Calculated properties

According to PBEsol, CsSc13Ti6Se10S22 (space group P2/m, monoclinic) has an E_f of -1.65 eV/atom.

According to r²SCAN+rVV10, Zn3WO6 (space group R-3, rhombohedral) has an atomic volume of 10.9 Å³ per atom.